When NaCuHfSe3 (Cmcm) is calculated with DFT (r2SCAN), the magnetization M is 0.0 μB per atom.
When TbTl9 (P4/mmm) is calculated with DFT (r2SCAN) (remark: 4f moments left out), the magnetization M is 0.0 μB per atom.